Task: estimate the r2SCAN meta-GGA result for a Zn atom (bonded to 5 O; 2.90 Å from the defect) at an O vacancy holding two H (charge +2; as one H on metal and a hydroxyl; the missing O was bonded to 1 In, 1 Ga and 1 Zn; nearest metals In at 2.0 Å, Ga at 2.0 Å, Zn at 2.5 Å, Zn at 2.9 Å and Ga at 2.9 Å) in amorphous InGaZnO₄ cooled from the melt at 3 K/ps (remark: not checked against measurements; a learned potential made the glass; without the cell's charged background, about 0.2 eV higher per unit of positive charge; with the core hole its sign may differ).
Answer: initial-state Zn 1s binding energy relative to the average for zinc in the defect-free film 0.26 eV and initial-state Zn 1s core-level shift (CLS) from the same atom's binding energy in the pristine structure 0.09 eV

Q: What does TASK on r2SCAN geometries give for W-doped InGaZnO₄ (R3m, 25% of In sites substituted, 3.1×10²¹ cm⁻³) (gallium and zinc occupying different crystal layers, neutral dopant superlattice, r2SCAN cell parameters of the undoped host, SOC excluded) (remark: not checked against measurements; dopant states pin the Fermi level, so the carrier count is an estimate)?
A: The calculated centre of gravity of the majority-spin impurity band in the band gap above the top of the valence band is 2.84 eV, the calculated minimum energy E_min of the impurity-derived majority-spin gap states (vs. VBM) is 2.48 eV, the calculated in-gap impurity band (IB) upper edge for majority spin (VBM = 0) is 3.03 eV, the occupancy of the majority-spin in-gap impurity band is 100 %, the W site-projected character of the majority-spin impurity band (IB) within the bandgap is 78 % and the combined contribution of the sites adjacent to the W dopant to the spin-majority defect band in the gap is 9 %.

Task: estimate the RPBE//rev-vdW-DF2 result for the H-transfer step from adsorbed CH₃NH to the Mo(110) surface, CH₃NH* → CH₂NH* + H*.
Answer: E_TS − E_IS, with the adsorbed reactant as initial state 0.74 eV

Q: What does PBE0-D3(BJ)//ωB97X-D3(BJ) give for the product complex of the gas-phase reaction Hf(CH3O)(MeCp)2(CH3) + HOSiH2OSiH2OH → Hf(OSiH2OSiH2OH)(MeCp)2(CH3) + CH3OH (singlet; second reactant: a molecular model of a pair of neighbouring silanols; surface modeled: silica) (remark: not checked against measurements)?
A: The enthalpy change from the free reactants at 298 K is -85.7 kJ/mol.

Q: What does transition-state theory on rev-vdW-DF2//r2SCAN+rVV10 give for the reaction O-H* + BuCCH → O-(BuCCH·H)* (BuCCH = 1-hexyne) on methylated amorphous SiO2 (a model of SiOCH), with 2.8 Si-CH3 and 1.4 OH per nm² (1.45 nm² cell, gas at 10 Pa) (remark: this method missed its lab check on sticking probabilities; one patch of a glass that a learned potential made; the slab may have a lower form)?
A: The common logarithm of the net per-site reaction rate in s⁻¹ at 150 °C, competition from other reactions ignored is -14.6, the common logarithm of the net per-site reaction rate in s⁻¹ at 250 °C, competition from other reactions ignored is -12.0, the common logarithm of the net per-site reaction rate in s⁻¹ at 350 °C, competition from other reactions ignored is -10.2 and the common logarithm of the net per-site reaction rate in s⁻¹ at 450 °C, competition from other reactions ignored is -8.9.

Q: What does r2SCAN ΔSCF give for the vacancy–hydrogen complex (V_Hf–Hᵢ) in baddeleyite-type hafnium oxide (charge -3, atom: O with 3 Hf at 2.03 to 2.15 Å, 2.4 Å from the defect) (remark: such values missed their lab check)?
A: The O 1s core-level shift relative to the same site in the perfect crystal is -1.37 eV, the ΔE_B(O 1s) relative to the perfect-crystal O site average is -1.13 eV, the initial-state contribution to the O 1s core-level shift relative to the same site in the perfect crystal is -1.36 eV and the final-state relaxation contribution to the O 1s BE shift from the perfect-lattice value at the same site is -0.01 eV.

Task: estimate the r2SCAN+rVV10 result for the reaction N-H* + Hf(NEtMe)4 → N-Hf(NEtMe)3* + HNEtMe (Hf(NEtMe)4 = tetrakis(ethylmethylamido)hafnium) on (3 NH₂ + 1 NH₃) per 4 top Al atoms on AlN(0001) (1.00 nm² periodic slab model) (remark: the polar slab has an unscreened field).
Answer: length of the Hf-N bond created by the reaction, measured in the product 2.25 Å

Task: estimate the HSE06 hybrid DFT result for a cadmium atom occupying a tungsten lattice site (CdW) in 2H-tungsten disulfide (No. 194).
Answer: highest thermodynamically stable charge state 0.00 e and lowest charge state that is stable -2 e

Q: What does scalar-relativistic r2SCAN give for an isolated Ti⁰–W⁰ atom pair (lowest state found, φ defined by V(r) = (Z_1Z_2e²/4πε_0r)φ(r)) (remark: not checked against measurements)?
A: The V(r)/[Z₁Z₂e²/(4πε₀r)] at a separation of 0.3 Å is 0.117, the V(r)/[Z₁Z₂e²/(4πε₀r)] at a separation of 0.35 Å is 0.0909, the V(r)/[Z₁Z₂e²/(4πε₀r)] at a separation of 0.4 Å is 0.0709, the V(r)/[Z₁Z₂e²/(4πε₀r)] at a separation of 0.45 Å is 0.0556, the V(r)/[Z₁Z₂e²/(4πε₀r)] at a separation of 0.5 Å is 0.0442 and the V(r)/[Z₁Z₂e²/(4πε₀r)] at a separation of 0.6 Å is 0.0289.

Task: estimate the r2SCAN meta-GGA result for an unsupported Ø 0.95 nm nanowire with [010] axial orientation, made of titanium disilicide (No. 70) (a < b < c setting, 42 atoms per repeat unit (Ti₁₄Si₂₈), T = 300 K, transport along the wire axis, projected onto atomic spheres) (remark: partly reconstructed from the ideal cut).
Answer: ballistic conductance fraction at undercoordinated sites 81.0 %

Task: estimate the HSE06 ΔSCF on r2SCAN+rVV10 geometries result for a C atom (bonded to 3 H and Si; one of 3 alike) of intact adsorbed SiMe3(NMe2) on bare α-Al2O3(0001) (coverage 0.73 per nm²) (remark: not checked against measurements).
Answer: E_B(C 1s) − E_B(C 1s of C bonded to 3 H and one Si in SiMe3(NMe2) gas) -0.27 eV

Task: estimate the DFT (PBEsol) result for wurtzite Al₀.₈₃Sc₀.₁₇N doped with 4.17% In on the cation sites (fully relaxed, one Al₃₈Sc₈In₂N₄₈ SQS, lowest unconstrained polarization switching pathway found for 48 f.u.) (remark: not checked against measurements).
Answer: ferroelectric switching energy barrier 75.6 meV per formula unit

Q: What does HSE06 hybrid DFT give for Bi on Se's site in free-standing monolayer 1T-PtSe2 (remark: such sites, shapes and spins missed their lab check)?
A: The total spin magnetisation (q = -1) is 0.0 μB, the d_NN(Bi–Pt), q = -1 is 2.71 Å and the Bi Bader charge, charge state -1 is 0.72 e.

Q: What does RPBE on r2SCAN geometries give for cobalt diffusing by the vacancy mechanism in niobium (No. 229) (on the Nb sublattice, in a pair with one Nb vacancy) (remark: not checked against measurements)?
A: The migration energy for three-dimensional diffusion is 1.39 eV, the energy of the highest solute–vacancy exchange transition state above the lowest-energy solute–vacancy pair is 1.39 eV and the E_b(solute–vacancy), with E_b > 0 for attraction is 0.30 eV.

Task: estimate the rev-vdW-DF2//r2SCAN+rVV10 result for the reaction N-H* + Ru(EtCp)2 → N-Ru(EtCp)* + EtCpH (Ru(EtCp)2 = bis(ethylcyclopentadienyl)ruthenium) at a full inhibitor layer of 2,2,6,6-tetramethyl-3,5-heptanedione (enol) (bound by Hthd + NH2* → C11H19O2* + NH3; 1.7 per nm²), less one molecule per cell, on a-Si₃N₄ with 4.3 NH₂/nm² and 4.3 NH/nm² (1.16 nm² periodic slab model) (remark: not checked against measurements; its edge-sharing tetrahedra may be unusually reactive; one patch of a glass that a learned potential made; the reference layer relaxed to a lower form; the slab has a lower form).
Answer: TS energy relative to separated reactants 1.57 eV, change in transition-state energy on inhibition, inhibited minus uninhibited, most favourable site on each surface -0.05 eV, reaction energy with the products still adsorbed, referenced to the separated reactants 0.92 eV and overall energy change of reaction from isolated reactants to isolated products 2.52 eV

Task: estimate the LC-ωPBE-D3(BJ)/SMD//B3LYP-D4 result for Si nitride Si-N bond cleavage by F⁻ (Si(NH₂)₂F-NHSiH₃ cluster, water as solvent) (3 additional explicit water molecules, 1 M etchant, associative mechanism) (remark: this method missed its lab check).
Answer: Gibbs energy ΔG at 25 °C of the third intermediate (an adduct) referenced to infinitely separated reactants 36.9 kJ/mol, relative Gibbs energy of TS4 (hydrogen transfer, 25 °C, separated reactants taken as zero) 53.0 kJ/mol, ΔG for forming the fourth intermediate, an adduct, from the isolated reactants at 25 °C 53.7 kJ/mol, G(TS5, Si–N cleavage) − G(separated reactants) at 25 °C 71.2 kJ/mol and product-complex free energy at 25 °C, referenced to the free reactants -3.1 kJ/mol

Task: estimate the r2SCAN+rVV10 result for a metal-ferroelectric-metal stack of (001)-oriented P4mm BaTiO₃ and Au(001) electrodes at zero bias (16 cation planes thick, ending in TiO2 below and BaO above, fcc Au strained to fit the film, abrupt single-domain model, polarized toward the top interface, reached by spontaneous reversal from the opposite polarity, planes counted from the interface that the polarization points away from) (remark: not checked against measurements).
Answer: out-of-plane polar cation–anion displacement δ_z in cation plane 1 0.13 Å, out-of-plane polar cation–anion displacement δ_z in cation plane 2 0.09 Å, out-of-plane polar cation–anion displacement δ_z in cation plane 3 0.15 Å, out-of-plane polar cation–anion displacement δ_z in cation plane 4 0.13 Å, out-of-plane polar cation–anion displacement δ_z in cation plane 5 0.15 Å and out-of-plane polar cation–anion displacement δ_z in cation plane 6 0.13 Å

Q: What does RPBE//r2SCAN+rVV10 give for the reaction SiH3Cl(g) → SiH2Cl* + H* (dissociative adsorption) at two bonded surface atoms (bare Si and bare Si) on otherwise H-saturated Si(110) (1.25 nm² simulation cell) (remark: not checked against measurements)?
A: The adsorption energy before reaction (negative if bound) is 0.12 eV and the E(product) − E(separated reactants) is -1.63 eV.

Task: estimate the r2SCAN meta-GGA result for a single Al vacancy at the mixed Al/Rh-terminated RhAl(211) surface (CsCl type) (ideal truncation of the bulk crystal) (remark: not checked against measurements; this ideal face wouldn't be stable in equilibrium).
Answer: harmonic TST attempt frequency for the [011̄] hop 19 THz and size of the imaginary frequency along the reaction coordinate at the transition state, migration along [011̄] 4.2 THz

Q: What does LAK give for intermetallic La₁₁Ni₄In₉ (No. 65) (at the r2SCAN equilibrium geometry, lattice constants ordered c < a < b)?
A: The ρ₀λ product along a (constant mean free path approximation) is 70.3 ×10⁻¹⁶ Ω m², the ρλ along the b axis at constant λ is 57.2 ×10⁻¹⁶ Ω m², the ρλ along the c axis at constant λ is 16.4 ×10⁻¹⁶ Ω m² and the product of bulk resistivity and electron mean free path ρ_0λ (constant λ, conductivity averaged over directions) is 32.4 ×10⁻¹⁶ Ω m².

Q: What does ωB97M-V/C-PCM//B3LYP-D4 with no outer waters give for the reaction of [MoO₂(OH)₂(H₂O)] with C₂H₅NO₂ in water to give [MoO₂(C₂H₄NO₂)(OH)(H₂O)] and H₂O (ligand, in any protonation state: glycinate) (remark: not checked against measurements, and ωB97M-V/SMD's mean absolute error on binding constants is 8.1 log units)?
A: The log10 equilibrium constant (25 °C) is 6.7.

Task: estimate the harmonic transition-state theory on r2SCAN+rVV10//rev-vdW-DF2 result for the elementary reaction chain-C6* → CCCCC* + C* over Ru(0001) (chain-C6: a chain of bare carbon atoms) (remark: the same calculation in rev-vdW-DF2 missed its lab check on barriers).
Answer: base-10 logarithm of the forward reaction rate constant in s⁻¹ at 200 °C 0.6, base-10 logarithm of the forward reaction rate constant in s⁻¹ at 300 °C 2.7, base-10 logarithm of the forward reaction rate constant in s⁻¹ at 400 °C 4.1 and log₁₀(k_−1/s⁻¹), reverse step, per site with θ = 1 for each reacting adsorbate, T = 300 °C -2.2

Task: estimate the HSE06 hybrid DFT result for an O vacancy in amorphous Ga-Zn oxide (Ga:Zn = 1:5) (150-atom sample no. 5, Fermi level at the conduction band minimum, against ½O2) (remark: a learned potential made the glass; not checked against measurements).
Answer: formation energy E^f[X^q] of the lowest-energy site, q = +2 3.09 eV and formation energy E^f[X^q] of the lowest-energy site, q = 0 2.85 eV

Task: estimate the DFT (PBEsol) result for cobalt disilicide (No. 225) (fluorite structure, equibiaxial tensile strain in the (100) plane, relaxed along the plane normal).
Answer: mean in-plane true stress σ_∥ (biaxial ε = 12%) 24.5 GPa

Q: What does r2SCAN+rVV10 give for the reaction Hf* + F* + SiBr4(g) → HfBr* + SiFBr3(g) at a top Hf atom (originally bonded to 6 F) on HfF₄(100) facet (in-plane supercell area: 1.52 nm2) (remark: not checked against measurements)?
A: The energy change on ligand uptake is -0.31 eV.

Task: estimate the r2SCAN meta-GGA result for Te-site I at the (111) ISF in zinc telluride (No. 216) (q = +1).
Answer: QTAIM charge of I in the site adjacent to the fault plane -0.48 e, distance between iodine and its closest atom, for I on the site nearest the fault plane 2.892 Å, Bader charge on I in the bulk-like region far from the fault -0.48 e and I nearest-neighbour distance far from the fault plane 2.884 Å

Task: estimate the rev-vdW-DF2 result for the elementary step CH₃NH₂* → CH₂NH₂* + H* at the Al/Ir-terminated (110) surface of IrAl.
Answer: length of the breaking C-H bond in the transition state 1.44 Å, magnitude of the TS imaginary frequency with the slab atoms held fixed 844 cm^-1, Q_ads^TS (Bader, net) -0.14 e and ZPE correction to E_a,fwd -0.16 eV

Q: What does r2SCAN+rVV10 give for Pca2₁ Hf₀.₅Zr₀.₅O₂ with Y on 6.25% and Ta on 6.25% of the cation sites ((001) thin film under -2% biaxial strain, one quasirandom Hf₁₄Zr₁₄Y₂Ta₂O₆₄ supercell)?
A: The average Born effective charge of Y is 4.03 e, the average Born effective charge of Hf is 5.26 e, the average Born effective charge of Zr is 5.35 e, the average Born effective charge of Ta is 6.24 e and the average Born effective charge of O is -2.64 e.

Q: What does harmonic transition-state theory on optB88-vdW//rev-vdW-DF2 give for the H-transfer step from adsorbed C₂H₅ to the Ni(111) surface, C₂H₅* → C₂H₄* + H* (remark: the same calculation in rev-vdW-DF2 missed its lab check on barriers)?
A: The base-10 logarithm of the forward reaction rate constant in s⁻¹ at 200 °C is 10.4, the base-10 logarithm of the forward reaction rate constant in s⁻¹ at 300 °C is 10.8, the base-10 logarithm of the forward reaction rate constant in s⁻¹ at 400 °C is 11.1 and the log₁₀(k_−1/s⁻¹), reverse step, per site with θ = 1 for each reacting adsorbate, T = 300 °C is 7.7.

Q: What does r2SCAN+rVV10//rev-vdW-DF2 give for the reaction TaBr5(g) + 3/2 Si3H8(g) → TaSi2(s) + 5/2 SiBr2(g) + 6 H2(g) (remark: this method missed its lab check, putting depositions too far uphill)?
A: The ΔE_elec of reaction is 2.20 eV, the reaction free energy at 200 °C with each gas at 1 bar is -1.45 eV, the reaction free energy at 300 °C with each gas at 1 bar is -2.13 eV and the reaction free energy at 400 °C with each gas at 1 bar is -2.82 eV.

Task: estimate the PBEsol on r2SCAN geometries result for a cobalt atom occupying a nitrogen lattice site (CoN) in niobium nitride (No. 187) (chemical-potential range limited by precipitation of the pure elements or by vacancies forming spontaneously, without other compounds as competing phases) (remark: not checked against measurements).
Answer: E_sol(Co), Nb-rich, μ_Co = E_bulk(Co) 4.81 eV and E_sol(Co), N-rich, μ_Co = E_bulk(Co) 7.47 eV

Q: What does rev-vdW-DF2 give for the reaction CH3CH2CH2* → CH3CH2CH* + H* on Ni/Si-terminated NiSi(111) (remark: this method missed its lab check; the barrier may be too low, as DFT didn't follow the whole path)?
A: The E_TS − E_IS, with the adsorbed reactant as initial state is 1.33 eV.